First-principles data

Task: estimate the GGA-PBEsol result for V2Pt3Pd(100) in Cmmm, No. 65 (film thickness 7.7 Å).
Answer: calculated bandgap 0.00 eV

Task: estimate the r2SCAN+SOC result for HfZrN2O in I4mm, No. 107.
Answer: calculated bandgap 2.19 eV

As measured, TiO2 (phase not stated) has a band gap of 3.03 eV (0 K).
Q: What does HSE give for baddeleyite-type titanium dioxide in P21/c, No. 14?
A: The calculated bandgap is 3.77 eV.

Task: estimate the r²SCAN result for PtNi3Si4(010) in P21/m, No. 11 (film thickness 5.1 Å).
Answer: calculated bandgap 0.00 eV

Q: What does vdW-DF-cx give for BaLaSr2Zn in Cmcm, No. 63?
A: The calculated bandgap is 0.00 eV.

Task: estimate the r²SCAN result for PtZn5Co3 in Imm2.
Answer: calculated bandgap 0.00 eV

Q: What does GGA-PBEsol give for a thin (100)-oriented layer of VRh2 (approximately 10 Å thick, with Pt on the outermost Rh sites)?
A: The calculated bandgap is 0.00 eV.

Task: estimate the rev-vdW-DF2 result for a 2D slab of PdGeS3 in Cmc21, No. 36 (1-layer).
Answer: calculated bandgap 0.74 eV

Task: estimate the HSE result for YRh2Zn2(100) in P4/mbm, No. 127 (film thickness 18.0 Å).
Answer: calculated bandgap 0.00 eV

Task: estimate the HSE result for GdRuO4 in P21/c, No. 14 (remark: not the ground state; doubtful).
Answer: calculated bandgap 1.23 eV

Task: estimate the HISS+SOC result for a thin (100)-oriented layer of BaNi2Si (approximately 10 Å thick, with Ca on the outermost Ba sites).
Answer: calculated bandgap 0.00 eV

Q: What does HISS give for Y2Pd2In(100) in P4/mbm, No. 127 (film thickness 15.3 Å)?
A: The calculated bandgap is 0.00 eV.

Task: estimate the r2SCAN+SOC result for CaMg2Y3(110) in P4/mmm, No. 123 (film thickness 10.6 Å).
Answer: calculated bandgap 0.00 eV

Task: estimate the HSE result for Ba2Cu3AuP8 in C2, No. 5.
Answer: calculated bandgap 0.68 eV

Task: estimate the GGA-PBEsol result for TaCrGe(10-10) in P-62m, No. 189 (film thickness 17.4 Å).
Answer: calculated bandgap 0.00 eV

Task: estimate the sX-LDA result for the (0001) surface of AcAt3 in P63/m (7.4 Å film).
Answer: calculated bandgap 2.67 eV

Q: What does WC give for Sn5GeSe12 in C2, No. 5?
A: The calculated bandgap is 1.25 eV.

Task: estimate the WC result for the (100) surface of Rb2RuCl5Br in I4mm (14.1 Å film) (remark: doubtful).
Answer: calculated bandgap 0.00 eV

Q: What does HISS give for a 2D slab of Hf2SnSSe5 in Cm, No. 8 (thickness of 2 layers)?
A: The calculated bandgap is 1.21 eV.

Q: What does r²SCAN give for the (110) surface of MgAu2Bi in P4/mmm (4.8 Å film)?
A: The calculated bandgap is 0.00 eV.

In experiments on bulk Al2O3 (α (sapphire), R-3c), the band gap is 8.8 eV.
Task: estimate the sX-LDA result for the (010) surface of Al2O3 in C2/c (11.5 Å film).
Answer: calculated bandgap 4.99 eV

Q: What does HISS give for a sheet of ZrSn2S5Se in Cm (2 layers)?
A: The calculated bandgap is 1.71 eV.

Task: estimate the r²SCAN result for the (11-20) surface of SrAgIn2 in R-3m (9.3 Å film).
Answer: calculated bandgap 0.00 eV

Task: estimate the HISS result for Mg4Sc5Al in P4/mmm, No. 123.
Answer: calculated bandgap 0.00 eV

Task: estimate the mBEEF result for La2Pd2Pt2AgGa3 in I212121.
Answer: calculated bandgap 0.00 eV

Task: estimate the HSE result for the (001) surface of marrite (AgPbAsS3) (film thickness 10.9 Å).
Answer: calculated bandgap 2.42 eV

Task: estimate the r²SCAN result for Mo3Cr in P4/mmm, No. 123.
Answer: calculated bandgap 0.00 eV

Q: What does HSE give for KScS2(11-20) in R-3m, No. 166 (film thickness 7.6 Å)?
A: The calculated bandgap is 3.26 eV.

Q: What does HSE give for fergusonite gadolinium tantalate(010) in C2/c, No. 15 (film thickness 16.5 Å)?
A: The calculated bandgap is 5.18 eV.

Task: estimate the MN15-L result for Zr2TiVTe8 in C2/m.
Answer: calculated bandgap 0.00 eV

Task: estimate the HISS result for WCrB(100) in Immm, No. 71 (film thickness 6.1 Å).
Answer: calculated bandgap 0.00 eV

Experiment gives Ag2Se (P212121) a band gap of 0.08 eV (293 K).
Q: What does TM give for Ag2Se (silver selenide) in Pnma, No. 62?
A: The calculated bandgap is 0.00 eV.